First-principles data

formula & space group & system & theory & remark & result \\
\hline
Ti$_{4}$FeNi & Cmmm & - & HISS & - & calculated energy band gap 0.0 eV \\
Sc$_{4}$AgCu(110) & P4/mmm & 4.6 Å thick film & r2SCAN+D3(BJ) & - & magnetization M 0.0 Bohr magnetons per atom \\
LiAgPb$_{2}$Cl$_{6}$ & R3 & neutral Ag-on-Pb antisite (site 1 of 2), 40 atoms per supercell, pure elements as reference & MACE-MPA-0 (machine-learned potential) & - & formation energy E$_{f}$ 2.2 eV \\
MgTi$_{2}$O$_{4}$ & I4$_{1}$/amd & Cd-on-Ti substitution, 1 of 8 replaced & hybrid DFT (HSE06) & doubtful: the cell isn't fully relaxed & electronic DOS in a window of about ±0.4 eV centered on the Fermi energy 0.077 states/eV per atom; spin polarization P close to the Fermi level 100 %; total spin magnetic moment of the cell 6 Bohr magnetons; maximum atom-resolved spin moment 0.742 Bohr magnetons \\